Calculated properties

AgVF6 (space group C2/m) by r²SCAN => electrons per atom (filled shells, Ag 4d) 9.8, band centre from the valence band top (filled shells, Ag 4d) -0.75 eV, electrons per atom (filled shells, V 3d) 2.6, band centre from the valence band top (filled shells, V 3d) -5.75 eV, electrons per atom (filled shells, F 2p) 5.5, band centre from the valence band top (filled shells, F 2p) -4.17 eV